Simulation summary

| Compound | Symmetry | Case | expt. | Functional | Remark | Result |
|---|---|---|---|---|---|---|
| Ga-Zn-O in the amorphous phase (Ga:Zn at. ratio 1:1) | - | Ga atom (bonded to 4 O; 3.04 Å from the defect) at interstitial H (charge +1; as a hydroxyl; nearest metals Ga at 2.4 Å, Ga at 2.5 Å, Zn at 2.8 Å, Zn at 2.8 Å and Ga at 3.0 Å) | - | r²SCAN | such values missed their lab check; a learned potential made the glass | C_Q(⁷¹Ga) 12.3 MHz; EFG asymmetry parameter η 0.49 |
| aqueous Hf-O scission with the HF/H3O⁺ pair as the etchant (Hf(OH)F2-OHf(OH)3 cluster for HfO2) | - | 1 M pre-complexed etchant, +3 explicit H2O, new metal-ligand bond forms first | - | ωB97M-V/SMD//B3LYP-D4 | this method missed its lab check; includes the metal's uptake of water; the metal may hold too few waters; forms with a further bridge, which can be much lower, were left out | electronic energy of the pre-reaction complex with respect to the separated reactants -251.7 kJ/mol; electronic energy of the 1st intermediate (target bond intact, non-water ligand added to the metal) minus the sum of the electronic energies of the isolated reactants -288.8 kJ/mol; electronic energy of TS2 (2 H transfers) relative to the separated reactants -237.1 kJ/mol; ΔE_el of INT2 vs. separated reactants (scissile bond intact, new non-aqua ligand on the metal) -294.0 kJ/mol; electronic energy of TS3 (Hf-O bond cleavage) relative to the separated reactants -236.2 kJ/mol; ΔE_elec of the product complex vs. separated reactants -265.3 kJ/mol |
| hydroxylated monoclinic HfO2(-111), with 2.3 terminal OH and 2.3 bridging OH per nm² | - | N atom (in C8H19N2OW; bonded to C and W, and to Hf of the surface) of the adsorbed product of the step O-W(NtBu)2(NMe2)* + H2O → O-W(NtBu)2(OH)* + HNMe2 (earlier: W(NtBu)2(NMe2)2 binds at O-H and loses NMe2 as HNMe2), coverage 0.76 per nm² | - | r²SCAN ΔSCF on r²SCAN+rVV10 geometries | its lab check passed, but had no case like this; the product may have lower forms | N 1s binding energy (referenced to the vacuum level of the adsorbate-free surface, calibrated to one measured line) 402.24 eV |
| SiCl2I2 adsorbed on the Si-terminated Mo5Si3(110) surface | - | - | - | detailed balance with unit sticking on rev-vdW-DF2 | this method missed its lab check on binding energies | base-10 logarithm of the desorption rate constant in s⁻¹ at 200 °C 9.4; base-10 logarithm of the desorption rate constant in s⁻¹ at 300 °C 10.6; base-10 logarithm of the desorption rate constant in s⁻¹ at 400 °C 11.5 |
| (2×1)-reconstructed Si0.5Ge0.5(100) surface with each dimer atom terminated by one hydrogen atom | - | etch step (*Ge)(*Si)(*SiH)Ge(OH) + H2O(g) → (*Ge)(*SiH)Ge(OH)2 + *SiH (H2O breaking the Ge-Si back bond), Ge centre, starting bond lengths Ge–O 1.81 Å, Ge–Si 2.40 Å, Ge–Si 2.48 Å, Ge–Ge 2.45 Å, 2.40 Å bond cleaved, surface area per cell 1.22 nm² | - | HSE06-D3(BJ)//r²SCAN+rVV10 with a ωB97M-V cluster correction | r2SCAN+rVV10 missed its lab check on barriers; one random arrangement of the alloy | E_a (from the adsorbed state) 1.97 eV; TS energy relative to isolated reactants 1.50 eV; E_a,rev 1.21 eV |
| one sulfur atom introduced into the amorphous W2N structure | - | averaged over supercells, no ZPE correction | - | RPBE on rescaled r²SCAN geometries | not checked against measurements; a site's energy may be too low, if the glass itself settled; a cell of the glass isn't fully settled; a most stable site has a host atom moved to another place, and a lower one may have been missed; the glass itself settled at a site, which makes this unsure; a learned potential made the glass | dissolution energy per atom from gaseous triplet S2 at the most stable site -1.29 eV |
| CH4 adsorbed on bare IrO2(110) | - | coverage 0.83 per nm², intact | - | r²SCAN+rVV10 | the thin slab distorts | net QTAIM charge of the adsorbate 0.15 e; adsorbate-induced work-function shift, Δφ -0.43 eV |
| a-SiO2 slab with a surface OH concentration of 4.1 per nm² | - | reaction O-H* + SiMe4 → O-SiMe3* + CH4 (first ligand exchange), A_cell = 1.45 nm² | - | transition-state theory on RPBE//r²SCAN+rVV10 | r2SCAN+rVV10 missed its lab check on barriers; one patch of a glass that a learned potential made; the reference surface relaxed to a lower form | log10 of the number of barrier crossings per second per free site from the gas at 1 Torr and 100 °C -24.1; log10 of the number of barrier crossings per second per free site from the gas at 1 Torr and 200 °C -18.7; log10 of the number of barrier crossings per second per free site from the gas at 1 Torr and 300 °C -15.1; log10 of the number of barrier crossings per second per free site from the gas at 1 Torr and 400 °C -12.5 |
| amorphous 4:1:1 indium-gallium-zinc oxide | - | In atom (bonded to 5 O at 2.06 to 2.31 Å) (the lower in coupling of 2 such), quenched structure 5, no defects | - | r²SCAN with semicore states | such values missed their lab check, which had only other elements; a learned potential made the glass | QCC C_Q for In-115 -240 MHz |
| cadmium telluride | - | Ge on the Cd site (Ge(Cd)), most stable geometry for each charge state | CdTe (F-43m): defect level below the conduction band 0.95 eV (for Ge, deep donor, Cd site) | r²SCAN | not checked against measurements | trap level E_t − E_v (+1/0) 0.51 eV; dε(+1/0)/dP, referenced to the VBM 20 meV/GPa; pressure coefficient of the depth of the (+1/0) charge transition level below the conduction band edge 59 meV/GPa |
| N2H4* → NH2NH* + H* on Ru(0001) with 1.3 nm⁻² of preadsorbed 1,3-cyclohexadiene | - | 1.59 nm² cell, chd: 1,3-cyclohexadiene | - | r²SCAN+rVV10//rev-vdW-DF2 | not checked against measurements; the search may have missed a lower arrangement of the layer | reaction energy E_rxn, non-interacting separate adsorbates -0.92 eV |
| (001)-oriented polar orthorhombic ZrO2 (space group Pca2_1) between short-circuited (110)-oriented tungsten electrodes | - | 8 cation planes thick, bcc W strained to fit the film, abrupt single-domain model, polarization counted from cubic fluorite, with 1 O added for each outermost cation at its top interface, polarized away from the top interface | - | PBEsol on r²SCAN+rVV10 geometries | not checked against measurements | out-of-plane electric field in the film (negative when opposite to the polarization) 0.3 MV/cm |
| gas-phase protolysis Ni(CH2CHCH2)Cp + (CH3)3CNH2 → Ni((CH3)3CNH)Cp + CH3CHCH2 | - | - | - | transition-state theory with Eckart tunneling on PW6B95-D3(BJ)//ωB97X-D3(BJ) | the same calculation in ωB97M-V missed its lab check on rates; needs a change of spin, so may be far slower | log10 of the HPL rate coefficient (cm³ molecule⁻¹ s⁻¹) on the triplet PES at 100 °C -26.8; log10 of the HPL rate coefficient (cm³ molecule⁻¹ s⁻¹) on the triplet PES at 200 °C -24.3; log10 of the HPL rate coefficient (cm³ molecule⁻¹ s⁻¹) on the triplet PES at 300 °C -22.7; log10 of the HPL rate coefficient (cm³ molecule⁻¹ s⁻¹) on the triplet PES at 400 °C -21.5 |
| RuAl(110)-supported Ag_3 cluster (bare support) | - | lowest total energy among the structures sampled, no cluster-surface reaction | - | r²SCAN+rVV10 | this method missed its lab check; the program warned about an electronic state; the slab's magnetism may be an artefact | energy gain per atom on clustering of isolated adatoms (positive if clustering is favourable) 0.20 eV; E_detach (one atom to an isolated adatom) 0.32 eV; energy per atom relative to the bulk metal 0.19 eV; energy released per atom on forming the adsorbed cluster from free gas-phase atoms (positive if exothermic) 2.98 eV |
| cyclo[CH2CH2CHCHCH]* decomposition to adsorbed cyclopentadiene and adsorbed atomic hydrogen on Al-terminated Ni2Al3(10-11) | - | - | - | rev-vdW-DF2 | not checked against measurements | reaction energy E_rxn, non-interacting separate adsorbates 0.02 eV |
| amorphous InGaZnO4 (cooled at 3 K/ps) | - | O atom (of those within 4 Å) whose 1s level changes most at an O vacancy (charge 0) | - | r²SCAN with half a core hole | such values missed their lab check; a learned potential made the glass; some sites may ionize in a larger cell; some sites include a lasting rearrangement of the glass | variability (1 SD) of the shift in the intensity-weighted mean energy of the O K-edge absorption across 31 sites 0.23 eV; change in centroid energy of an atom's O K-edge absorption on introducing the defect, averaged over the 5 sites with a first coordination shell of 1 In and 2 Ga 0.02 eV; mean change in the first moment of the O K-edge absorption spectrum of each atom on introducing the defect, over the 6 O atoms bonded to 1 In, 1 Ga and 1 Zn -0.17 eV |
| Mo on Al's site near the interface of amorphous Al2O3 on monolayer MoS2 | - | 2.0 Å into the amorphous Al2O3 from interface 1, at a site bonded to 4 O | - | HSE06+D3(BJ) | one site in one model; includes a wider rearrangement of the stack; the defect moves or rebonds away from this site; not converged with the cell's size; this method missed its lab check | trap energy above the valence band of 1L MoS2, +2/+1 transition 1.64 eV; E_CBM(monolayer MoS2) − ε(+2/+1) 0.48 eV; (+2/+1) charge transition level above the VBM of amorphous Al2O3 2.27 eV; depth of the (+2/+1) defect level below the conduction band edge of amorphous Al2O3 3.17 eV |
| CCHCHCHCC(ads) → CHCHCHC(ads) + C2(ads) on TiSi(210) (Si termination, cell axes b < c < a) | - | - | - | r²SCAN+rVV10//rev-vdW-DF2 | the same calculation in rev-vdW-DF2 missed its lab check; a much lower path may exist | E_a from the adsorbed reactant 1.65 eV |
| Σ59 (553)[1-10] symmetric tilt grain boundary in fcc Cu | - | normal tension at 0 K with lateral dimensions held fixed, 50-site periodic bicrystal 2.5 Å wide at its narrowest, boundaries 12 Å apart | - | r²SCAN | not checked against measurements; the boundary gave way in part first, so it may depend much on the loading steps | change in ideal tensile strength relative to the perfect crystal pulled the same way in its primitive cell -47.3 % |
| rutile (titanium dioxide) | - | Rh on the Ti site (Rh(Ti)), 0 charge state, S = 1/2, approximate C2h symmetry | - | r²SCAN on HSE06 geometries | - | integrated spin density summed over all O sites 0.43 electrons; integrated spin density summed over all Rh sites 0.59 electrons; integrated spin density summed over all Ti sites -0.02 electrons |
| fluorinated bixbyite Y2O3(111), with 3.1 bridging F per nm² | - | surface Y atom (bonded to 5 O, and to O of the adsorbate; 1.4 Å below the adsorbate-free surface's top heavy atom; one of 3 alike) beside reacted HCOOH (split into CHO2 (on Y) and H (on O)), coverage 0.52 per nm² | - | HSE06 ΔSCF on r²SCAN+rVV10 geometries | its lab check passed, but had no case like this; its calibration, in a metal, may not carry over; other products may be lower; less sure for a transition metal in a compound | Y 3d5/2 binding energy (referenced to the vacuum level of the adsorbate-free surface, calibrated to one measured line) 161.64 eV |
| adsorbate-free GaAs(110) | - | reaction PH3(g) → PH2* + H* (dissociative adsorption; PH2 goes to the Ga atom and H to the N atom) at two bonded surface atoms (bare Ga and bare N), in-plane supercell area 1.35 nm² | - | transition-state theory on ωB97M-V//r²SCAN+rVV10 | r2SCAN+rVV10 missed its lab check on barriers | log10 of the number of barrier crossings per second per free site from the gas at 1 Torr, 400 °C -0.4; log10 of the number of barrier crossings per second per free site from the gas at 1 Torr, 550 °C 0.2; log10 of the number of barrier crossings per second per free site from the gas at 1 Torr, 700 °C 0.7; log k (base 10, s⁻¹) referenced to the adsorbed state, T = 400 °C 4.4; log k (base 10, s⁻¹) referenced to the adsorbed state, T = 550 °C 5.9; log k (base 10, s⁻¹) referenced to the adsorbed state, T = 700 °C 7.0 |
| N_O near the a-SiO2/a-InGaZnO4 interface | - | 2.5 Å from interface 1 in a-InGaZnO4, coordinated by 1 Ga, 1 In and 1 Zn | - | TASK | one site in one model; a nearby site is lower; a lower state of another sort isn't counted; includes a wider rearrangement of the stack; not converged with the cell's size; an unsure charge correction; its depth differs with its charge; the same calculation in HSE06 missed its lab check | effective correlation energy U for defect charge q = +4 -1.15 eV |
| cubic ordered Ga0.25Al0.75P | No. 215 | Rh on the Al site (Rh(Al)), ordered alloy, chemical potentials referenced to the elemental phases | - | HSE06 | a hybrid suits this metal reservoir poorly; not checked against measurements | formation energy at the VBM for charge state -2 5.74 eV |
| cubic aluminum | No. 225 | random distribution of Sn on the Al sublattice, defect-to-lattice-site ratio 12.0:100 | - | PBEsol | - | density of states at the Fermi level 0.43 states/(eV atom) |
| amorphous In-Ga oxide (In:Ga = 3:1) | - | O atom (bonded to 4 In; 3.70 Å from the defect) at an O vacancy holding two H (charge 0; as two H on metals; the missing O was bonded to 3 In and 1 Ga; nearest metals In at 2.1 Å, Ga at 2.2 Å, In at 2.3 Å, In at 2.4 Å and In at 3.3 Å) | - | LAK on r²SCAN geometries | such values missed their lab check; a learned potential made the glass | electric quadrupole coupling constant C_Q of the O-17 nucleus -1.71 MHz |
| amorphous 3:1:1 indium-gallium-zinc oxide | - | O atom (bonded to 3 In and 1 Zn; 2.94 Å from the defect) at an O vacancy holding one H (charge -1; as H on metal; the missing O was bonded to 2 In and 2 Zn; nearest metals Zn at 1.9 Å, In at 2.2 Å, In at 2.3 Å, Zn at 2.3 Å and Zn at 3.0 Å) | - | r²SCAN | not checked against measurements; a learned potential made the glass; it may ionize in a larger cell; metals trap two of the electrons, and in HSE06 such forms are almost never as stable as charge +1; without the cell's charged background, about 0.2 eV higher per unit of positive charge; with the core hole its sign may differ | O 1s BE shift (initial state only) vs. mean O BE of the defect-free film -0.26 eV; initial-state contribution to the O 1s binding energy shift, referenced to the same atom with no defect present -0.07 eV |
| reaction Ir(EtCp)(cod)* → Ir(cyclo[C(CHCH3)CHCHCHCH])(cod)* + H* on Ir(211) precovered with 5.5 H per nm² | - | 1.82 nm² cell, cod: 1,5-cyclooctadiene | - | optB88-vdW//rev-vdW-DF2 | the same calculation in rev-vdW-DF2 missed its lab check on clean surfaces' barriers; the clean surface was searched harder than the layer | TS energy shift, covered minus clean surface, gas-referenced 1.38 eV |
| amorphous 1:4:1 indium-gallium-zinc oxide | - | O atom (bonded to 2 Ga at 1.85 to 1.88 Å), quenched structure 7, no defects | - | LAK on r²SCAN geometries | such values missed their lab check; a learned potential made the glass | electric quadrupole coupling constant C_Q of the O-17 nucleus 5.57 MHz |
| cubic platinum dialuminide | No. 225 | CaF2-type, uniaxial tensile stress along [100] superimposed on a fixed hydrostatic pressure of 4 GPa, other stresses relaxed, stress and strain measured from the pressurized state | - | r²SCAN | past the first instability in r2SCAN | strain perpendicular to both the pulling direction and [010] at 10% axial extension -3.8 %; strain perpendicular to both the pulling direction and [010] at 12.5% axial extension -4.8 %; strain perpendicular to both the pulling direction and [010] at 15% axial extension -5.6 %; strain perpendicular to both the pulling direction and [010] at 17.5% axial extension -6.5 %; strain perpendicular to both the pulling direction and [010] at 20% axial extension -7.3 %; strain perpendicular to both the pulling direction and [010] at 22.5% axial extension -8.0 % |
| (001)-oriented polar orthorhombic Hf0.5Zr0.5O2 (space group Pca2_1) between short-circuited (111)-oriented iridium electrodes | - | single-domain ordered-alloy film of 8 cation layers, abrupt interfaces, fcc-Ir coherently strained to the film, cubic fluorite as the polarization reference | - | r²SCAN+rVV10 | not checked against measurements; the electrode is strained by up to 6.7% | out-of-plane electric field in the film (negative when opposite to the polarization) 2.6 MV/cm |
| ferromagnetic Co(0001) surface with one top-plane Co atom replaced by Sc | - | - | - | BEEF-vdW on rescaled rev-vdW-DF2 geometries | the same calculation in rev-vdW-DF2 missed its lab check on pure metals | energy to replace one cobalt atom with scandium, using solid scandium and ferromagnetic solid cobalt as reservoirs -1.01 eV; segregation energy E_seg with respect to the same type of site at a depth of 4.0 Å (negative if this site is favoured) -1.14 eV |